DFT results

Calculations on Pd3Ag (space group Imm2) with r2SCAN meta-GGA yield a net spin moment of 0.17 μB/atom.
In the lab, NiCo (Fm-3m) shows a saturation moment per atom of 1.2 μB (extrapolated to 0 K and infinite field, magnetic induction). With r2SCAN meta-GGA, we obtain for L10 NiCo a net spin moment of 1.29 μB/atom.
With r²SCAN+rVV10, we obtain for Pd₃MnTe₈ (space group C2/m) a net spin moment of 0.00 μB/atom.
Calculations on Fe₉W₂Sc (space group R3̄m) with r2SCAN meta-GGA yield a net spin moment of 1.68 μB/atom.